Computed values

CoNiSeS3 (P2_1, #4) by r²SCAN -> modulus of rigidity (G) 60 GPa, Young's modulus 150 GPa
Li2FeF4 (Pbam) by r2SCAN+U -> modulus of rigidity (G) 26 GPa, Young's modulus 70 GPa
Al5Os8Re2Ta5 (I4/mmm, #139) by r²SCAN -> modulus of rigidity (G) 146 GPa, Young's modulus 375 GPa
Cr4Ca3SrO8 (Pmm2, #25) by r2SCAN+U -> modulus of rigidity (G) 58 GPa, Young's modulus 148 GPa
GaNi2As (Pmn2_1, #31) by r²SCAN -> modulus of rigidity (G) 63 GPa, Young's modulus 166 GPa
NiScAs (F-43m, #216) by r²SCAN -> modulus of rigidity (G) 76 GPa, Young's modulus 189 GPa
Re2TcO6 (P-31m) by r²SCAN -> modulus of rigidity (G) 138 GPa, Young's modulus 355 GPa
Mo2AlMnNiLi3O8 (C222, #21) by r2SCAN+U -> modulus of rigidity (G) 92 GPa, Young's modulus 230 GPa
RePb2O4 (Pbam, #55) by r²SCAN -> modulus of rigidity (G) 27 GPa, Young's modulus 71 GPa
CoNi2Se6 (Pbca, #61) by r²SCAN -> modulus of rigidity (G) 54 GPa, Young's modulus 132 GPa
potassium tetrafluorochlorate (I4/mcm, #140) by r²SCAN -> modulus of rigidity (G) 8 GPa, Young's modulus 22 GPa
SnFe2ThC (Cmcm, #63) by r²SCAN -> modulus of rigidity (G) 56 GPa, Young's modulus 145 GPa
Pd4TiSc2SbTe3 (P-42m, #111) by r²SCAN -> modulus of rigidity (G) 31 GPa, Young's modulus 83 GPa
TaOI2Br (C2/m, #12) by r2SCAN+rVV10 -> modulus of rigidity (G) 17 GPa, Young's modulus 42 GPa
Ti2Tl2O7 (Fd-3m, #227) by r2SCAN+U+rVV10 -> modulus of rigidity (G) 51 GPa, Young's modulus 139 GPa
GaPt3Fe4 (I4/mmm, #139) by r²SCAN -> modulus of rigidity (G) 83 GPa, Young's modulus 220 GPa